Simulation summary

DFT (r2SCAN) run on LuSc3O6 (space group I212121) finished: D_calc = 5.44 g/cm3, formation energy with respect to competing phases = 11 meV/atom, energy of cohesion = 7.19 eV/atom
r²SCAN+rVV10 run on Ge₂Sb₂Se₇ (space group Cmcm) finished: D_calc = 4.89 g/cm3, energy of cohesion = 3.23 eV/atom
DFT (r2SCAN) run on CaNiPd4 (space group P-6m2) finished: D_calc = 8.39 g/cm3, formation energy with respect to competing phases = 99 meV/atom, energy of cohesion = 4.14 eV/atom, DOS at EF = 0.54 per eV per atom
DFT (r2SCAN) run on ZrPdB (space group P321) finished: D_calc = 8.47 g/cm3, formation energy with respect to competing phases = 38 meV/atom, energy of cohesion = 6.22 eV/atom, DOS at EF = 0.29 per eV per atom
r²SCAN+rVV10 run on MoPt3P5 (space group Pnma) finished: D_calc = 9.64 g/cm3, formation energy with respect to competing phases = 335 meV/atom, energy of cohesion = 5.08 eV/atom, DOS at EF = 0.34 per eV per atom
DFT (r2SCAN) run on niobium telluride (Nb₃Te) (space group Pm3̄n) finished: D_calc = 9.22 g/cm3, formation energy with respect to competing phases = 29 meV/atom, energy of cohesion = 5.62 eV/atom, DOS at EF = 0.51 per eV per atom
r²SCAN+rVV10 run on HfGe4Bi5 (space group Pca21) finished: D_calc = 8.93 g/cm3, formation energy with respect to competing phases = 97 meV/atom, energy of cohesion = 3.63 eV/atom, DOS at EF = 0.22 per eV per atom
DFT (r2SCAN) run on AlPO₄ (aluminum phosphate) (space group P222₁) finished: D_calc = 2.35 g/cm3, formation energy with respect to competing phases = 247 meV/atom, energy of cohesion = 5.67 eV/atom [experimental value: AlPO4 (trigonal, P3121): density 2.556 g/cm³ (single crystal, 298 K)]
r²SCAN+rVV10 run on Bi2Al4O8(O2) (space group Pbam) finished: D_calc = 6.33 g/cm3, formation energy with respect to competing phases = 67 meV/atom, energy of cohesion = 5.52 eV/atom
r²SCAN+U run on strontium titanium oxide (SrTiO₂) (space group P4/nmm) finished: D_calc = 4.74 g/cm3, formation energy with respect to competing phases = 83 meV/atom, DOS at EF = 0.10 per eV per atom
DFT (r2SCAN) run on gallium molybdenum oxide (GaMoO₂) (space group P2₁/m) finished: D_calc = 6.97 g/cm3, formation energy with respect to competing phases = 102 meV/atom, energy of cohesion = 5.15 eV/atom, DOS at EF = 0.14 per eV per atom
DFT (r2SCAN) run on Y-Co-Al compound YCo₄Al (space group Cmmm) finished: D_calc = 6.68 g/cm3, formation energy with respect to competing phases = 31 meV/atom, energy of cohesion = 4.67 eV/atom, DOS at EF = 0.52 per eV per atom
r²SCAN+rVV10 run on Mg-Cr-Bi compound Mg₂CrBi (space group P4mm) finished: D_calc = 5.96 g/cm3, formation energy with respect to competing phases = 64 meV/atom, energy of cohesion = 2.61 eV/atom, DOS at EF = 0.23 per eV per atom
r²SCAN+rVV10 run on cobalt gold telluride (CoAu₂Te₅) (space group P2/m) finished: D_calc = 8.39 g/cm3, formation energy with respect to competing phases = 29 meV/atom, energy of cohesion = 3.23 eV/atom, DOS at EF = 0.21 per eV per atom
DFT (r2SCAN) run on Ni₄Sb₃Te₂ (space group P6̄m2) finished: D_calc = 8.00 g/cm3, formation energy with respect to competing phases = 1 meV/atom, energy of cohesion = 3.68 eV/atom, DOS at EF = 0.44 per eV per atom
r²SCAN+U run on nickel hafnium oxide (NiHf₂O₆) (space group I4/mmm) finished: D_calc = 9.68 g/cm3, formation energy with respect to competing phases = 376 meV/atom, DOS at EF = 0.18 per eV per atom